CoTe2 (cobalt ditelluride), (010)-oriented film, approx. thickness 9 Å, Se instead of the outermost Te; PBE; mean distance to the nearest neighbour: 2.474 Å; height between the outermost atoms: 7.668 Å; distance from a replaced site to the nearest atom of the rest of the film: 2.383 Å
WMoSi4 (space group C2/m), (100) surface plane, 12.2 Å thick film; PBE; work function: 4.53 eV
open-framework elemental silicon (Si24) (space group Cmcm), (001) surface plane, 6.4-Å-thick slab passivated with hydrogen; r2SCAN; electron affinity: 3.71 eV
RuNiSi2 (space group P4/mmm), Pd substituting for Ru, 1 in 8; PBEsol; lattice constant a: 2.909 Å; lattice constant c: 5.562 Å; mean distance from the doped site to its 14 nearest neighbours: 2.700 Å; change in volume per atom: 0.827 %